film of Cu (111) on TaC (001)
functional: r²SCAN+rVV10
work of separation: 2.53 J/m²
adhesion energy W$_{ad}$ (capped at twice the metal's surface energy): 2.53 J/m²
Young–Dupré contact angle: 69 degrees
metal–substrate distance: 2.27 Å

film of Ba$_{2}$MgWO$_{6}$ (111) (Fm$\bar{3}$m) on SnSe$_{2}$ (0001) (P$\bar{3}$m1)
functional: r²SCAN+rVV10
work of separation: 0.44 J/m²
shortest film–substrate distance: 2.73 Å
potential step due to the interface dipole: -1.11 eV

film of YSi$_{2}$ (10$\bar{1}$0) (P6/mmm) on TiGe$_{2}$ (111) (Fddd)
functional: r²SCAN+rVV10
work of separation: 1.79 J/m²
shortest film–substrate distance: 2.39 Å
work function difference (film minus the substrate): 0.14 eV

film of ZnF$_{2}$ (100) (P4$_{2}$/mnm) on AlAs (110) (F$\bar{4}$3m)
functional: r²SCAN+rVV10
work of separation: 1.59 J/m²
shortest film–substrate distance: 1.76 Å
potential step due to the interface dipole: -0.73 eV

film of LaRu$_{2}$ (111) (Fd$\bar{3}$m) on TeO$_{3}$ (01$\bar{1}$2) (R$\bar{3}$c)
functional: r²SCAN+rVV10
remark: this method failed a lab check: work of separation
work of separation: 4.57 J/m²

R-3m AgInO2(11-20) on P-3m1 HfS2(0001)
functional: r²SCAN+rVV10
work of separation: 0.44 J/m²
shortest film–substrate distance: 2.82 Å
potential step due to the interface dipole: -0.19 eV

CuAu(101) on Cu2O(111) (cuprite structure)
functional: r²SCAN+rVV10
remark: this method failed a lab check: a work of adhesion's change between two substrates
work of separation: 1.80 J/m²
adhesion energy W$_{ad}$ (capped at twice the metal's surface energy): 1.80 J/m²

film of Zn$_{2}$SnO$_{4}$ (010) (Imma) [spinel (110)] on GaSb (110) (F$\bar{4}$3m)
functional: r²SCAN+rVV10
work of separation: 1.56 J/m²
shortest film–substrate distance: 1.86 Å
potential step due to the interface dipole: -0.40 eV

film of ZrN (100) (Fm$\bar{3}$m) on Lu$_{2}$O$_{3}$ (100) (Ia$\bar{3}$)
functional: r²SCAN+rVV10
remark: this method failed a lab check: work of separation
work of separation: 1.40 J/m²

Pnma TiB(001) on Fd-3m LaMg2(100)
functional: r²SCAN+rVV10
work of separation: 3.27 J/m²
shortest film–substrate distance: 2.39 Å
work function difference (film minus the substrate): 0.95 eV

Pnma TiB(001) on Fm-3m ThP(100)
functional: r²SCAN+rVV10
work of separation: 2.60 J/m²
shortest film–substrate distance: 2.04 Å
work function difference (film minus the substrate): 1.04 eV

film of ZrRh$_{3}$ (111) (Pm$\bar{3}$m) on La$_{4}$Ti$_{3}$O$_{12}$ (0001) (R$\bar{3}$)
functional: r²SCAN+rVV10
remark: this method failed a lab check: work of separation
work of separation: 1.95 J/m²

I-4 Cu2ZnGeTe4(001) on I4/mmm Sr3Ti2O7(001)
functional: r²SCAN+rVV10
work of separation: 0.88 J/m²
shortest film–substrate distance: 1.78 Å
potential step due to the interface dipole: 2.63 eV

La(111) on V-ended V2AlC(0001) (211 MAX structure)
functional: r²SCAN+rVV10
remark: this method failed its lab check
work of separation: 2.91 J/m²
adhesion energy W$_{ad}$ (capped at twice the metal's surface energy): 1.70 J/m²
Young–Dupré contact angle: 0 degrees

I-42m NiSi3P4(102) on R-3 ZnPdF6(01-12)
functional: r²SCAN+rVV10
work of separation: 2.79 J/m²
shortest film–substrate distance: 1.61 Å
potential step due to the interface dipole: -2.40 eV

film of Re (0001) on Hf-ended HfB$_{2}$ (0001)
functional: r²SCAN+rVV10
work of separation: 5.20 J/m²
adhesion energy W$_{ad}$ (capped at twice the metal's surface energy): 5.20 J/m²
Young–Dupré contact angle: 51 degrees
metal–substrate distance: 2.45 Å

Pm-3m HoMg(110) on Pm-3n V3Ge(110)
functional: r²SCAN+rVV10
work of separation: 2.96 J/m²
shortest film–substrate distance: 2.65 Å
work function difference (film minus the substrate): -0.18 eV

film of Cu$_{2}$ZnSiTe$_{4}$ (001) (I$\bar{4}$2m) on CaSe (100) (Fm$\bar{3}$m)
functional: r²SCAN+rVV10
work of separation: 0.68 J/m²
shortest film–substrate distance: 2.41 Å
potential step due to the interface dipole: 0.75 eV

film of Ta$_{3}$B$_{2}$ (100) (P4/mbm) on La$_{2}$O$_{2}$Te (101) (I4/mmm)
functional: r²SCAN+rVV10
remark: this method failed a lab check: work of separation
work of separation: 1.75 J/m²

P-3m1 HfS2(0001) on P63/mmc WSe2(0001)
functional: r²SCAN+rVV10
work of separation: 0.27 J/m²
shortest film–substrate distance: 3.53 Å
potential step due to the interface dipole: 0.06 eV

film of SrWO$_{4}$ (101) (I4$_{1}$/a) on MoS$_{2}$ (0001) (R3m)
functional: r²SCAN+rVV10
work of separation: 0.33 J/m²
shortest film–substrate distance: 2.85 Å
potential step due to the interface dipole: -0.22 eV

film of YSi$_{2}$ (10$\bar{1}$0) (P6/mmm) on Co (10$\bar{1}$0) (P6$_{3}$/mmc)
functional: r²SCAN+rVV10
work of separation: 3.45 J/m²
shortest film–substrate distance: 2.24 Å
work function difference (film minus the substrate): -0.20 eV

film of Sb$_{2}$Te (0001) (P$\bar{3}$m1) on CaF$_{2}$ (111) (Fm$\bar{3}$m)
functional: r²SCAN+rVV10
remark: this method failed a lab check: work of separation
work of separation: 0.21 J/m²

film of LaCd (100) (Pm$\bar{3}$m) on CaSb$_{2}$O$_{6}$ (10$\bar{1}$1) (P$\bar{3}$1m)
functional: r²SCAN+rVV10
remark: this method failed a lab check: work of separation
work of separation: 4.28 J/m²

film of Zn$_{2}$V$_{2}$O$_{7}$ (021) (C2/m) on AlP (110) (F$\bar{4}$3m)
functional: r²SCAN+rVV10
work of separation: 1.17 J/m²
shortest film–substrate distance: 1.68 Å
potential step due to the interface dipole: 1.05 eV

film of tetragonal WSi2(110) on cubic Rb2PtCl6(111)
functional: r²SCAN+rVV10
remark: this method failed a lab check: work of separation
work of separation: 0.80 J/m²

film of InGaSb$_{2}$ (112) (P$\bar{4}$m2) [zincblende (110)] on Tl$_{2}$O (0001) (R$\bar{3}$m)
functional: r²SCAN+rVV10
work of separation: 0.26 J/m²
shortest film–substrate distance: 3.65 Å
potential step due to the interface dipole: 0.09 eV

film of Rh (111) on Pt$_{2}$Si (101)
functional: r²SCAN+rVV10
remark: this method failed its lab check
work of separation: 3.40 J/m²
adhesion energy W$_{ad}$ (capped at twice the metal's surface energy): 3.40 J/m²
Young–Dupré contact angle: 74 degrees

P6/mmm LaCu2(10-10) on P63mc ZnS(10-10) [4H polytype]
functional: r²SCAN+rVV10
remark: this method failed a lab check: work of separation
work of separation: 1.70 J/m²

film of CuAlO$_{2}$ (01$\bar{1}$2) (R$\bar{3}$m) on CdS (10$\bar{1}$0) (P6$_{3}$mc)
functional: r²SCAN+rVV10
work of separation: 0.52 J/m²
shortest film–substrate distance: 2.34 Å
potential step due to the interface dipole: -0.42 eV

film of CaMoO$_{4}$ (001) (I4$_{1}$/a) on La$_{2}$Si$_{2}$O$_{7}$ (011) (P2$_{1}$/c)
functional: r²SCAN+rVV10
work of separation: 0.81 J/m²
shortest film–substrate distance: 2.20 Å
potential step due to the interface dipole: 2.34 eV

film of Ir (111) on LaPO$_{4}$ (001)
functional: r²SCAN+rVV10
remark: this method failed a lab check: a work of adhesion's change between two substrates
work of separation: 0.93 J/m²
adhesion energy W$_{ad}$ (capped at twice the metal's surface energy): 0.93 J/m²
Young–Dupré contact angle: 133 degrees